Calculated properties

When MgCp2 adsorbed on bare rutile TiO2(110) (coverage 0.87 per nm², reacted: split into MgC5H5 (on O) and C5H5 (on Ti), 5 Mg-C bonds opened) is calculated with rev-vdW-DF2//r2SCAN+rVV10 (remark: not checked against measurements; depends on the slab's thickness; other products may be lower), the reactive adsorption energy from the gas (negative if exothermic) is -1.66 eV.

When the initial complex of WH(CH3)5 with BH3 on the gas-phase ligand-exchange pathway to WH2(CH3)4 + BH2CH3 (multiplicity: singlet) is calculated with ωB97M-V//ωB97X-D3(BJ) (remark: not checked against measurements), the enthalpy at 298 K relative to the separated reactants is -116.4 kJ/mol.

When cleavage of SiCl4* into SiCl3* + Cl* on a tetragonal WSi2(112) slab terminated by Si and pre-covered by 4.0 N(CH3)2 per nm² (A = 1.24 nm²) is calculated with RPBE//rev-vdW-DF2 (remark: the barrier may be too low, as DFT didn't follow the whole path), the energy of the transition state relative to the gas-phase reactant is 1.34 eV.

We ran r2SCAN+rVV10 on initially bare Nb(110), after adsorbing 6.5 I per nm² (0.92 nm² cell) (remark: from a provisional projection) and found that its mean I-Nb ICOHP (added I bonded to 3 Nb) is -1.97 eV and its mean I-Nb bond order ICOBI (added I bonded to 3 Nb) is 0.36.

We ran PBE0-D3(BJ)//ωB97X-D3(BJ) on the gas-phase dissociative ionization e⁻ + AsMe2(NiPr2) → AsMe(NiPr2)⁺ + CH3 + 2 e⁻ (remark: not checked against measurements) and found that its thermochemical threshold energy at 0 K is 8.65 eV.

When the etch step PF3(g) → F (on 1 Si) + PF2 (on 1 Si), with the surface's Si-Si and Si-Si parted, and Si-Si formed (PF3 breaking its P-F bond) on bare Si(111)-(2×2) with adatoms and rest atoms (cell area 1.54 nm²) is calculated with HSE06-D3(BJ)//r2SCAN+rVV10 (remark: not checked against measurements), the adsorption energy before reaction (negative if bound) is -0.42 eV, the reaction energy (from the separated reactants to the product) is -1.91 eV and the energy of the same dissociation (from the separated reactants to its lowest product found, which may be bonded otherwise than in the equation) is -2.19 eV.

When W replacing Au (WAu) in purple plague (AuAl2) in Fm-3m (chemical-potential range limited by precipitation of the pure elements or by vacancies forming spontaneously, without other compounds as competing phases) is calculated with optB86b-vdW on r2SCAN geometries (remark: not checked against measurements), the solution energy (Au-rich, W from bulk W) is 3.37 eV and the solution energy (Al-rich, W from bulk W) is 2.05 eV.

When a defect pair of Ca replacing Ga and Si replacing Ga (CaGa–SiGa) in α-gallium nitride (charge +1, spin 1/2, about C1 symmetry, nucleus: Ca with 4 N at 2.20 to 2.26 Å, part of the defect, 2.26 Å from the atom with the most spin) is calculated with hybrid DFT (HSE06) (remark: the isotropic part lacks core polarization), the principal ⁴³Ca hyperfine value (smallest in size) is -9.27 MHz, the principal ⁴³Ca hyperfine value (middle in size) is -9.33 MHz and the principal ⁴³Ca hyperfine value (largest in size) is -29.8 MHz.

When a Zn atom (bonded to 4 O; 2.79 Å from the defect) at an O vacancy (charge +2; the missing O was bonded to 4 Zn; nearest metals Zn at 1.5 Å, Zn at 1.9 Å, Zn at 2.8 Å, Zn at 2.9 Å and Zn at 3.0 Å) in amorphous In-Zn oxide (In:Zn = 1:3) is calculated with DFT (r2SCAN) (remark: such values missed their lab check; a learned potential made the glass; includes a lasting rearrangement of the glass), the quadrupole coupling C_Q of ⁶⁷Zn is 25.3 MHz and the field-gradient asymmetry η is 0.46.

We ran HISS + one-dimensional multiphonon theory with HSE06 coupling on Zn on C's site in C in Fd-3m (net spin 3 μB at charge +1 and 2 μB at charge 0) (remark: the spin is unsure; other routes probably dominate; such values missed their lab check badly, and real capture can be far faster) and found that its direct multiphonon capture cross-section at 300 K (hole capture at charge 0) is 6.5e-22 cm².

When the reaction Ni(iPr-dad)2* → Ni(CH3CH(CH3)NCHCHNC(CH3)CH3)(iPr-dad)* + H* on Al-terminated Ni2Al3(10-11) (iPr-dad: 1,4-diisopropyl-1,4-diazabutadiene) is calculated with harmonic transition-state theory on RPBE//rev-vdW-DF2 (remark: a reactant or product has no intact minimum), the log10 of the forward rate constant in s⁻¹ (200 °C) is 2.0, the log10 of the forward rate constant in s⁻¹ (300 °C) is 3.7, the log10 of the forward rate constant in s⁻¹ (400 °C) is 4.9 and the log10 of the reaction probability per collision from the gas (300 °C) is -15.2.

When a defect pair of N replacing As and Si replacing Ga (NAs–SiGa) in ZB gallium arsenide (charge 0, spin 1/2, about Cs symmetry, nucleus: Ga with 4 As at 2.44 to 2.51 Å, 4.3 Å from the atom with the most spin, mean of 2 alike) is calculated with DD-PBE0 on HSE06 geometries (remark: this charge is never the stable one; probably depends on the cell's size; rough, as it's sensitive to the k-mesh; the isotropic part lacks core polarization), the isotropic ⁶⁹Ga hyperfine coupling a is 210 MHz and the axial ⁶⁹Ga hyperfine coupling b (A∥ = a + 2b) is 4.17 MHz.

We ran one-shot HSE06 on r2SCAN+rVV10 orbitals and geometries on a substrate-free HfO2 film 6 cation layers thick, cut parallel to the (010) plane of the antipolar Pbca crystal (indices based on a 10.0 × 5.2 × 5.0 Å unit cell, F substituted for 2 O per 50 Å² on each face, 2 F per O removed) (remark: not checked against measurements; the k-mesh can miss a band edge) and found that its electron affinity (from the bulk band edge, mean of both faces) is 2.95 eV.

When NH3 on the (321) surface of molybdenum precovered with 14.4 NH species per nm² (A = 1.11 nm²) is calculated with RPBE//rev-vdW-DF2 (remark: the same calculation in rev-vdW-DF2 missed its lab check on clean surfaces; the search may have missed a lower arrangement of the layer), the adsorption energy (negative if bound) is -0.15 eV and the change in adsorption energy from the clean surface (positive if weaker) is 0.61 eV.

We ran a mean-field microkinetic model on optB88-vdW//rev-vdW-DF2 (worse than guessing on published processes) on thermal ALD of CuAl on Al/Cu-terminated η2-CuAl(001) (axes b < c < a) from [CuCl]3, then AlH(CH3)2 (doses: 10 Pa for 2 s then 100 Pa for 10 s, with 5 s purges) (remark: this model missed its lab check; growth may be false or begin too cold, as the functionals may put it too far downhill; growth from the precursor alone may be false; saturation is unsure, as dense layers rebuild the surface; unlimited, CVD-like growth from an endless supply of gas, off the film's composition, with solid C favoured; the amount may depend on the film's assumed reach; the co-reactant alone keeps depositing its own metal) and found that its net Al growth per cycle (300 °C) is 220000 atoms/nm², its net Cu growth per cycle (300 °C) is 85 atoms/nm², its net Al growth per cycle (400 °C) is 2.2e+06 atoms/nm² and its net Cu growth per cycle (400 °C) is 86 atoms/nm².

We ran r2SCAN ΔSCF on r2SCAN+rVV10 geometries on an N atom (in C6H18N3Si; bonded to 2 C and Si, and to Si of the surface; N-C 1.49 Å, N-Si 2.09 Å, N-surface Si 1.80 Å) of reacted SiH(NMe2)3 (split into C6H18N3Si (on N and Si) and H (on N)) on clean β-Si3N4(0001) surface (surface coverage 0.67 nm⁻²) (remark: not checked against measurements; the surface is metastable, as it has a lower form; other products may be lower) and found that its core-level N 1s binding-energy shift (relative to N bonded to 2 C and Si in gaseous SiH(NMe2)3) is 1.20 eV, its initial-state part of the N 1s shift (relative to N bonded to 2 C and Si in gaseous SiH(NMe2)3) is 2.67 eV and its final-state (screening) part of the N 1s shift (relative to N bonded to 2 C and Si in gaseous SiH(NMe2)3) is -1.47 eV.

We ran DFT (r2SCAN) on an added Ta atom in niobium nitride (NbN) in P-6m2 (occupying a Nb site after displacing its Nb atom) and found that its Bader charge of Ta is 1.80 e, its magnetic moment of Ta is 0 μB, its relaxation volume is 33.4 Å³ and its shortest Ta-N distance is 2.11 Å.

We ran TASK on r2SCAN+rVV10 geometries on a short-circuited Ru(0001)/Hf0.5Zr0.5O2(111)/Ru(0001) capacitor with a polar Pca2_1 film (6 cation planes thick, ordered alloy, hcp Ru strained to fit the film, abrupt single-domain model, polarization counted from cubic fluorite, with Ta in place of the metal of the electrode's first plane at its top interface, at the top electrode) (remark: the same calculation in r2SCAN+rVV10 missed its lab check; an electrode reconstructed; includes any change in the interface's bonding) and found that its change in the electron barrier on polarization switching (pointing away from the electrode minus toward it) is 0.09 eV.

When aqueous [Ba(C4H4O6)(OH)(H2O)5]⁻ (dodecahedral, singlet, ligand bound by 2 carboxyl O, protonated at alcohol O ×2; ligand, in any protonation state: L-tartrate) is calculated with B3LYP-D4/C-PCM with 12 explicit outer waters, the mean bond length from Ba to the ligand's carboxyl O is 2.812 Å, the mean bond length from Ba to hydroxide is 2.699 Å, the mean bond length from Ba to water is 2.887 Å, the number of hydrogen bonds donated to the outer waters is 7 and the number of hydrogen bonds accepted from the outer waters is 10.

We ran PBE0-D3(BJ)/SMD//B3LYP-D4 on the BF2-OSi(OH)3 + H2F3⁻ reaction in water (B–O cleavage, borosilicate glass cluster model) (3 extra explicit H2O, [etchant] = 1 M, associative pathway) (remark: this method missed its lab check; the change with temperature is unreliable) and found that its log10 of the Eyring rate per bond in s⁻¹ (80 °C, 1 mol/L of etchant) is -0.3.

When the gas-phase dissociative electron attachment e⁻ + SbH(NEtMe)2 → SbH(NEtMe)⁻ + NEtMe is calculated with r2SCAN-D4//ωB97X-D3(BJ) (remark: not checked against measurements), the thermochemical threshold energy at 0 K is 0.79 eV.

When a defect pair of Ge replacing Si and interstitial Li (Ge_Si–Li_i) in low quartz (silica) (charge 0, spin 1/2, about C1 symmetry, nucleus: O with 1 Si at 1.60 Å and 1 Ge at 1.78 Å, 1.78 Å from the atom with the most spin) is calculated with PBEsol on HSE06 geometries (remark: this charge is never the stable one), the isotropic ¹⁷O hyperfine coupling a is -71.6 MHz, the axial ¹⁷O hyperfine coupling b (A∥ = a + 2b) is -11.5 MHz, the quadrupole coupling eQVzz/h of ¹⁷O is -5.51 MHz and the net spin on the atom (in its Voronoi cell) is 0.073 electrons.

When the etch step *OH + *OH → *O + H2O(g) (H2O forming from OH and a neighbouring OH; once the site has reacted with 2 HF) on bare hexagonal La2O3(0001) (in-plane cell area of 1.20 nm²) is calculated with r2SCAN+rVV10 (remark: other bonds change too; the saddle covers only a later part of the step), the O-H distance at the transition state (a bond that the reaction forms) is 1.30 Å, the O-H distance at the transition state (a bond that the reaction breaks) is 1.14 Å, the O-La distance at the transition state (a bond that the reaction breaks, shortest of 3) is 2.42 Å, the O-La distance at the transition state (a bond that the reaction breaks, longest of 3) is 5.14 Å and the lower bound on the transition state's imaginary frequency is 327 cm-1.

When the surface reaction SiH2I2* → SiHI2* + H* on silicon-terminated TaSi2(10-12) precovered with 7.9 CH3O/nm² (A = 1.53 nm²) is calculated with harmonic transition-state theory on RPBE//rev-vdW-DF2 (remark: the layer has a lower arrangement that the search missed; the surface itself rearranges; counts from the reactant's rearranged layer; the top may be too high, as its layer is in a higher form than the reactant's; the search may have missed a lower arrangement of the layer; may include a further rebuilding of the surface), the log10 of the reaction probability per collision from the gas (300 °C, if the layer doesn't block it) is -30.0.